Calculated properties

Calculations on Si–Si bond rupture in aqueous medium with OH⁻ as the etching species (silicon represented by the cluster Si(SiH3)(OH)2–SiH3) (no further explicit waters, etchant at 1 mol/L, associative path) with DLPNO-CCSD(T)/CBS//B3LYP-D4 plus ωB97M-V/SMD solvation (remark: this method missed its lab check; with so few waters the separated reactants lie too high, so the etchant seems too reactive) yield a Gibbs energy of the reactant complex relative to the separated reactants (25 °C) of -57.4 kJ/mol, a Gibbs energy of the first transition state relative to the separated reactants (Si-O forms, 25 °C) of 1.6 kJ/mol, a Gibbs energy of the first intermediate relative to the separated reactants (adduct, 25 °C) of -41.3 kJ/mol, a Gibbs energy of the second transition state relative to the separated reactants (Si-Si breaks, 25 °C) of -37.9 kJ/mol, a Gibbs energy of the second intermediate relative to the separated reactants (with the bond broken and a new group on the center, 25 °C) of -70.9 kJ/mol and a Gibbs energy of the third transition state relative to the separated reactants (H transfer, 25 °C) of -63.3 kJ/mol.
Calculations on the reaction Al(N(CH3)2)(Me-amd)* → Al(N(CH3)2)* + Me-amd* on Al-terminated Ni2Al3(10-11) (Me-amd: N,N'-dimethylacetamidinate) with optB88-vdW//rev-vdW-DF2 (remark: the same calculation in rev-vdW-DF2 missed its lab check) yield an activation barrier from the adsorbed reactant of 0.79 eV.
Calculations on a Zr_Ga center in CuAu-type InGaAs2 (atomically ordered alloy, global-minimum geometry for each charge state q) with r²SCAN (remark: not checked against measurements) yield a lowest principal value of the elastic dipole (positive if it expands the crystal) (charge +1, Fermi level at the valence band top) of 3.0 eV, a middle principal value of the elastic dipole (positive if it expands the crystal) (charge +1, Fermi level at the valence band top) of 7.2 eV and a highest principal value of the elastic dipole (positive if it expands the crystal) (charge +1, Fermi level at the valence band top) of 7.2 eV.
With PBEsol ΔSCF on r²SCAN geometries, we obtain for the (Cd_In–S_P) defect complex in zincblende indium(III) phosphide (charge 0, atom: S with 3 In at 2.60 Å and 1 Cd at 2.70 Å, part of the defect) (remark: such values missed their lab check, which had only other elements; one k-point can split like atoms by about 0.3 eV) a core-level S 2p binding-energy shift (relative to S on P's site at charge +1) of -0.39 eV.
With HSE06, we obtain for F on O's site next to Ga on Sn's site in rutile SnO2 (P42/mnm) (in its lowest form at each charge) (remark: not checked against measurements) a relaxation volume (charge +1, Fermi level at the valence band top) of -2.4 Å³ and a relaxation volume (charge +1, Fermi level at the conduction band bottom) of 6.4 Å³.
Calculations on an O atom (bonded to 2 In and 1 Zn; 3.60 Å from the defect) at an O vacancy holding one H (charge -1; as H on metal; the missing O was bonded to 2 In, 1 Ga and 1 Zn; nearest metals Zn at 2.0 Å, Ga at 2.1 Å, In at 2.3 Å, In at 2.5 Å and In at 3.2 Å) in amorphous 3:1:1 indium-gallium-zinc oxide with HSE06 on r²SCAN geometries (remark: such values missed their lab check; a learned potential made the glass; it may ionize in a larger cell; metals trap two of the electrons, and in HSE06 such forms are almost never as stable as charge +1; the sign means little, as η is near 1) yield a quadrupole coupling C_Q of ¹⁷O of 2.65 MHz.
With RPBE on rescaled r²SCAN geometries, we obtain for a free-standing 0.72 nm thick (100) film of Nb3Al (Pm-3n) (5 atomic layers, both faces Al/Nb-terminated) (remark: functionals differ widely on its moments) a density of states at the Fermi level of 1.15 states/(eV atom).
With HSE06, we obtain for a Sc_Hf center in hafnon (hafnium orthosilicate) (charge +1, spin 1, about C1 symmetry, nucleus: O with 1 Si at 1.67 Å, 1 Hf at 2.15 Å and 1 Sc at 2.77 Å, 2.87 Å from the atom with the most spin) (remark: a lower, rearranged state exists) a principal ¹⁷O hyperfine value (smallest in size) of 23.9 MHz, a principal ¹⁷O hyperfine value (middle in size) of 25.9 MHz, a principal ¹⁷O hyperfine value (largest in size) of -128 MHz and a core-polarization part of the isotropic ¹⁷O hyperfine coupling of 43.3 MHz.
Calculations on an In atom (bonded to 6 O; 3.32 Å from the defect) at interstitial H (charge -1; as H on metal; nearest metals Zn at 1.6 Å, Zn at 1.8 Å, Zn at 2.9 Å, In at 2.9 Å and In at 3.1 Å) in amorphous In-Zn oxide (In:Zn = 2:1) with r²SCAN (remark: such values missed their lab check, which had only other elements; a learned potential made the glass; usually not the lowest form at this charge) yield a quadrupole coupling C_Q of ¹¹⁵In of -187 MHz and a field-gradient asymmetry η of 0.85.
Calculations on cleavage fracture on (001) planes in platinum monosilicide (PtSi) (Pnma, no. 62) (structure type: MnP, cell edges: b < a < c, plane spacing at cut: 0.98 Å, termination: Si (both sides)) with RPBE on rescaled r²SCAN geometries (remark: not checked against measurements; in r2SCAN the structure is unstable, or nearly so, even before it's strained) yield a relaxed work of separation (both faces together, in the 1×1 cell) of 2.52 J/m², a rigid work of separation (both faces together, unrelaxed) of 2.92 J/m² and a peak traction (in rigid separation, estimated at r2SCAN's peak opening) of 22.9 GPa.
Calculations on the conversion of adsorbed CH3CH2OH to adsorbed CH3CHOH plus adsorbed hydrogen on Ru(0001) covered beforehand by 1.3 COD per nm² (1.59 nm² cell, cod: 1,5-cyclooctadiene) with harmonic transition-state theory on r²SCAN+rVV10//rev-vdW-DF2 (remark: the same calculation in rev-vdW-DF2 missed its lab check on clean surfaces' barriers) yield a log10 of the forward rate constant in s⁻¹ (200 °C) of 5.5, a log10 of the forward rate constant in s⁻¹ (300 °C) of 6.7, a log10 of the forward rate constant in s⁻¹ (400 °C) of 7.5 and a log10 of the backward rate constant in s⁻¹ (300 °C, per site at unit coverages) of 4.4.
With r²SCAN, we obtain for cleavage along a (10-10) plane decorated with H interstitials in gallium(III) nitride (GaN) (P63mc, no. 186) (wurtzite phase, H areal density 3.02 nm⁻², i.e. 1 per 2 in-plane primitive cells, no net charge, cleavage between atomic layers separated by 1.84 Å, mixed Ga/N termination on each side) (remark: on a k-mesh that may miss the band edges) a computed band gap (at a rigid opening of 0.25 Å) of 0.00 eV, a computed band gap (at a rigid opening of 0.45 Å) of 0.00 eV, a computed band gap (at a rigid opening of 0.65 Å) of 0.00 eV, a computed band gap (at a rigid opening of 0.9 Å) of 0.00 eV, a computed band gap (at a rigid opening of 1.4 Å) of 0.00 eV and a computed band gap (at a rigid opening of 2.2 Å) of 0.00 eV.